First-principles data

According to hybrid DFT (HSE06), Al on Si's site next to Be on Si's site in 4H-SiC (P63mc) (4H polytype, charge -1, spin 1, on the hexagonal site of Si and the hexagonal site of Si, about C1 symmetry) (remark: the ground state is unsure) has a net spin on all the Al atoms of 0.03 electrons, a net spin on all the Be atoms of 0.12 electrons, a net spin on all the C atoms of 1.79 electrons and a net spin on all the Si atoms of 0.06 electrons.
According to DFT (r2SCAN), the F-43m AlP host with carbon incorporated at 1.56% of the aluminum lattice positions (3.8×10²⁰ cm⁻³) (periodic array of neutral dopants, at the undoped r2SCAN lattice, no spin-orbit coupling) (remark: not checked against measurements) has a computed mean energy of the majority-spin impurity band in the gap (above the valence band edge) of 1.50 eV, a computed bottom of the majority-spin impurity band in the gap (above the valence band edge) of 1.25 eV, a computed top of the majority-spin impurity band in the gap (above the valence band edge) of 1.58 eV, a filling of the majority-spin impurity band in the gap of 90 %, a share on C of the majority-spin impurity band in the gap of 23 % and a share on C's neighbors of the majority-spin impurity band in the gap of 40 %.
According to PBEsol on HSE06 geometries, the Cl_O–Zn_Al center in corundum (aluminium oxide) (charge +1, spin 1/2, about C1 symmetry, nucleus: Cl with 3 Al at 2.14 to 2.25 Å and 1 Zn at 2.41 Å, part of the defect, 2.7 Å from the atom with the most spin) has a net spin on the atom (in its Voronoi cell) of 0.009 electrons.
At the harmonic transition-state theory on rev-vdW-DF2 level, Ir(CH2CHCH2)3* → Ir(CH2CHCH2)2(CH2CCH2)* + H* on Ir(211) precovered with 7.7 CO/nm² (1.82 nm² cell) (remark: this method missed its lab check on clean surfaces' barriers; may be too fast, as any rise to the separated fragments isn't counted) shows a log10 of the forward rate constant in s⁻¹ (200 °C) of 4.8, a log10 of the forward rate constant in s⁻¹ (300 °C) of 6.3 and a log10 of the forward rate constant in s⁻¹ (400 °C) of 7.3.
According to HISS, a near-interface O vacancy complexed with 2 H atoms at Al2O3/cation-terminated In0.5Ga0.5As(001) (0.1 Å into the In0.5Ga0.5As from interface 1, the upper cation-terminated (001) face of In0.5Ga0.5As against Al2O3) (remark: one site in one model; a metastable level in HSE06; the passivant doesn't stay bonded at the defect; the same calculation in HSE06 missed its lab check) has a transition level above valence band of In0.5Ga0.5As (+4/+3) of 0.44 eV.
At the hybrid DFT (HSE06) level, the Zn_Si–Co_i center in silicon (Si) (charge -1, spin 1, about C3v symmetry, nucleus: Si with 4 Si at 2.34 to 2.37 Å, 4.44 Å from the atom with the most spin, mean of 6 alike) shows a net spin on the atom (in its Voronoi cell) of 0.007 electrons, a net s spin on the atom (in its PAW sphere) of 0.001 electrons and a net p spin on the atom (in its PAW sphere) of 0.002 electrons.
At the DFT (r2SCAN) level, Li-for-W substitution in amorphous Ni55W45 (mean over sites) (remark: this method missed its lab check; a learned potential made the glass; only 1 site gave a value; sites were chosen for an easy hop of the host's atom) shows an activation energy of the vacancy hop relative to W's own (barrier difference less binding) of -0.88 eV.
At the ωB97M-V/C-PCM//B3LYP-D4 level, the water-phase oxidation of Ge-H in the germanium model cluster GeH2(GeH3)-H by H2O2 with HCl (3 further explicit waters, etchant at 1 mol/L, its parts already together, one-step oxidation) (remark: this method missed its lab check; B3LYP-D4 and ωB97M-V disagree, so the saddle may be misplaced; probably too high, as this functional overestimates saddles with a long O-O bond; ωB97M-V's barriers for Ge and SiGe are far above those from measured etch rates) shows a Gibbs energy barrier at 25 °C (largest rise from the reactants or any minimum reached first) of 136.5 kJ/mol and a log10 of the Eyring rate per bond in s⁻¹ (25 °C, 1 mol/L of preassociated etchant) of -11.1.
At the r²SCAN+rVV10 level, the reaction Ta-N + HCl → Ta-Cl + H-N of one molecule with one Ta-N bond in a-Ta3N5 (at one 2.06 Å bond picked as typical, with the attacked Ta bonded to 5 N, and the leaving N to 4 Ta at angles of 100°, 112° and 134° to the bond) (remark: a learned potential made the glass; the molecule splits at another bond first; the attacked bond doesn't fully break) shows a computed gap of the cell at Γ (in the product) of 1.70 eV.
At the r²SCAN with HSE06 band edges level, Nb on Mg's site in rutile MgF2 (P42/mnm) (with the pure elements as reservoirs) (remark: not checked against measurements) shows a formation energy with Fermi level in mid gap of 3.46 eV and a most stable charge with Fermi level in mid gap of 1 e.
At the TASK on r²SCAN geometries level, Zn2SnO4 (P4122) with Mo on 6.25% of the Zn sites (1.5×10²¹ cm⁻³) (periodic array of neutral dopants, site beside 6 O, at the undoped r2SCAN lattice, no spin-orbit coupling) (remark: not checked against measurements) shows a computed mean energy of the majority-spin impurity band in the gap (above the valence band edge) of 1.94 eV, a computed bottom of the majority-spin impurity band in the gap (above the valence band edge) of 1.75 eV, a computed top of the majority-spin impurity band in the gap (above the valence band edge) of 2.08 eV, a filling of the majority-spin impurity band in the gap of 100 %, a share on Mo of the majority-spin impurity band in the gap of 78 % and a share on Mo's neighbors of the majority-spin impurity band in the gap of 13 %.
At the r²SCAN molecular dynamics level, the recoil ejection of NH3 from the surface of clean TiN(100) surface after addition of 16.8 H/nm² (kick along the outward normal to the group NH3 as a whole, which has 1 N-Ti bond to the surface and whose N lies 0.49 Å below the highest atom, 0.71 nm² cell at 0 K, one trajectory after a recoil of 1.636 eV) (remark: may be off, as the trajectory didn't conserve energy well) shows a kinetic energy of the NH3 along the normal (at 13.3 fs) of 1.15 eV, a kinetic energy of the NH3 along the normal (at 28.3 fs) of 0.67 eV, a kinetic energy of the NH3 along the normal (at 49.3 fs) of 0.38 eV, a kinetic energy of the NH3 along the normal (at 76.3 fs) of 0.26 eV and a kinetic energy of the NH3 along the normal (at 106.3 fs) of 0.23 eV.